Task: estimate the DD-PBE0 on HSE06 geometries result for B_Ge in alpha-quartz germania [P3121, #152] (charge +1, spin 1, about C1 symmetry, nucleus: Ge with 4 O at 1.73 to 1.81 Å, 3.35 Å from the atom with the most spin) (remark: a lower, rearranged state exists).
Answer: quadrupole coupling eQVzz/h of ⁷³Ge -37.5 MHz and net spin on the atom (in its Voronoi cell) -0.005 electrons

Task: estimate the DD-PBE0 on HSE06 geometries result for the V_N-Ge_Si associate in β-silicon nitride (charge -2, spin 1/2, on the N site with 3 Si at a mean 1.74 Å, about Cs symmetry, nucleus: Ge with 3 N at 2.01 to 2.15 Å and 2 Si at 2.43 Å, part of the defect and with the most spin).
Answer: quadrupole coupling eQVzz/h of ⁷³Ge 44.4 MHz and net spin on the atom (in its Voronoi cell) 0.339 electrons